At the BEEF-vdW on rev-vdW-DF2 geometries level, an ordered monolayer of the alcohol C8H18O (R-OH → RO* + ½ H2, R = octyl) on adsorbate-free Ir(111) surface (5.24 × 10¹⁴ molecules/cm², 1 per cell) (remark: not checked against measurements; a thicker slab probably binds a little more strongly) shows an average reaction energy per adsorbate (uncoated surface and gas as reference, negative = favourable) of -0.05 eV.
At the optB88-vdW on rev-vdW-DF2 geometries level, an ordered monolayer of the thiol C11H24S (R-SH → RS* + H*, R = undecyl, H* on a surface anion) on clean AlN(101̄0) surface (3.24 × 10¹⁴ molecules/cm², 1 per cell) (remark: not checked against measurements) shows an average reaction energy per adsorbate (uncoated surface and gas as reference, negative = favourable) of -4.25 eV.
According to BEEF-vdW on rev-vdW-DF2 geometries, an ordered monolayer of the carboxylic acid C12H22O2 (R-COOH → RCOO* + ½ H2, R = undec-10-enyl) on adsorbate-free Mo(110) surface (4.77 × 10¹⁴ molecules/cm², 1 per cell) (remark: not checked against measurements; a carboxylate has bent over, and binds through its carbon too) has an average reaction energy per adsorbate (uncoated surface and gas as reference, negative = favourable) of -2.34 eV.
At the r2SCAN+rVV10 on rev-vdW-DF2 geometries level, an ordered monolayer of the thiol C12H26S (R-SH → RS* + H*, R = dodecyl, H* on a surface anion) on bare tetragonal SrTiO3(001), SrO-ended (4.95 × 10¹⁴ molecules/cm², 3 per cell) (remark: not checked against measurements; protons moved, so the layer isn't quite the equation's product) shows an average reaction energy per adsorbate (uncoated surface and gas as reference, negative = favourable) of -2.22 eV.
At the r2SCAN+rVV10 on rev-vdW-DF2 geometries level, an ordered monolayer of the amine C10H6F17N (R-NH2 → RNH2*, R = 1H,1H,2H,2H-perfluorodecyl) on bare TiN(100) (3.2 molecules per nm², 2 per cell) (remark: not checked against measurements) shows an average reaction energy per adsorbate (uncoated surface and gas as reference, negative = favourable) of -1.84 eV and a bare-substrate work function of 2.79 eV.
At the optB88-vdW on rev-vdW-DF2 geometries level, an ordered monolayer of the sulfonic acid C18H38O3S (R-SO3H → RSO3* + H*, R = octadecyl, H* on a surface anion) on adsorbate-free α-Al₂O₃(11̄02) (4.11 × 10¹⁴ molecules/cm², 1 per cell) (remark: not checked against measurements) shows an average reaction energy per adsorbate (uncoated surface and gas as reference, negative = favourable) of -5.57 eV.
At the BEEF-vdW on rev-vdW-DF2 geometries level, an ordered monolayer of the carboxylic acid C12H22O2 (R-COOH → RCOO* + ½ H2, R = undec-10-enyl) on clean NiAl(110) surface (3.46 × 10¹⁴ molecules/cm², 2 per cell) (remark: not checked against measurements) shows an average reaction energy per adsorbate (uncoated surface and gas as reference, negative = favourable) of -2.05 eV and a bare-substrate work function of 4.89 eV.
According to optB88-vdW on rev-vdW-DF2 geometries, an ordered monolayer of the thiol C10H5F17S (R-SH → RS* + ½ H2, R = 1H,1H,2H,2H-perfluorodecyl) on adsorbate-free Ni(111) surface (2.75 × 10¹⁴ molecules/cm², 1 per cell) (remark: not checked against measurements) has an average reaction energy per adsorbate (uncoated surface and gas as reference, negative = favourable) of -2.75 eV.
According to optB88-vdW on rev-vdW-DF2 geometries, an ordered monolayer of the amine C12H27N (R-NH2 → RNH2*, R = dodecyl) on uncoated hexagonal La₂O₃ (0001) (3.74 × 10¹⁴ molecules/cm², 2 per cell) (remark: not checked against measurements) has an average reaction energy per adsorbate (uncoated surface and gas as reference, negative = favourable) of -2.11 eV.
At the optB88-vdW on rev-vdW-DF2 geometries level, an ordered monolayer of the sulfonic acid C8H18O3S (R-SO3H → RSO3* + H*, R = octyl, H* on a surface anion) on clean MgO(100) surface (3.79 × 10¹⁴ molecules/cm², 1 per cell) (remark: not checked against measurements) shows an average reaction energy per adsorbate (uncoated surface and gas as reference, negative = favourable) of -2.72 eV.
According to optB88-vdW on rev-vdW-DF2 geometries, an ordered monolayer of the carboxylic acid C12H24O2 (R-COOH → RCOO* + H*, R = undecyl, H* on a surface anion) on bare wurtzite ZnO(10-10) (4.47 molecules per nm², 3 per cell) (remark: not checked against measurements) has an average reaction energy per adsorbate (uncoated surface and gas as reference, negative = favourable) of -3.27 eV.
According to BEEF-vdW on rev-vdW-DF2 geometries, an ordered monolayer of the phosphonic acid C6H2F5O3P (R-PO(OH)2 → RPO3H* + H*, R = pentafluorophenyl, H* on a surface anion) on pristine m-ZrO₂(1̄11) (2.25 × 10¹⁴ molecules/cm², 1 per cell) (remark: not checked against measurements; protons moved, so the layer isn't quite the equation's product) has an average reaction energy per adsorbate (uncoated surface and gas as reference, negative = favourable) of -3.12 eV.
At the r2SCAN+rVV10 on rev-vdW-DF2 geometries level, an ordered monolayer of the aminosilane C14H16F17NSi (O-H* + R-SiMe2(NMe2) → O-SiMe2R* + HNMe2, R = 1H,1H,2H,2H-perfluorodecyl) on hexagonal 4H-SiC(0001) with one OH per top-layer Si (2.44 × 10¹⁴ molecules/cm², 1 per cell) (remark: not checked against measurements; on the hexagonally stacked one of this polytype's two terraces) shows an average reaction energy per adsorbate (uncoated surface and gas as reference, negative = favourable) of -0.95 eV.
According to BEEF-vdW on rev-vdW-DF2 geometries, an ordered monolayer of the phosphonic acid C7H9O3P (R-PO(OH)2 → RPO3H* + H*, R = benzyl, H* on a surface anion) on clean GaN(101̄0) surface (4.06 × 10¹⁴ molecules/cm², 2 per cell) (remark: not checked against measurements; protons moved, so the layer isn't quite the equation's product) has an average reaction energy per adsorbate (uncoated surface and gas as reference, negative = favourable) of -4.16 eV.
According to r2SCAN+rVV10 on rev-vdW-DF2 geometries, an ordered monolayer of the alkene C20H40 (C-H* + R-CH=CH2 → C-CH2CH2R*, R = octadecyl) on diamond(111), with one H on each top C atom (4.56 molecules per nm², 1 per cell) (remark: not checked against measurements) has an average reaction energy per adsorbate (uncoated surface and gas as reference, negative = favourable) of -1.95 eV.
According to optB88-vdW on rev-vdW-DF2 geometries, an ordered monolayer of the phosphonic acid C12H11O3P (R-PO(OH)2 → RPO3H* + H*, R = biphenyl-4-yl, H* on a surface anion) on adsorbate-free rutile-type SnO₂(110) (4.66 × 10¹⁴ molecules/cm², 2 per cell) (remark: not checked against measurements; sensitive to the slab's thickness; not every molecule is bonded to the surface; protons moved, so the layer isn't quite the equation's product) has an average reaction energy per adsorbate (uncoated surface and gas as reference, negative = favourable) of -3.51 eV.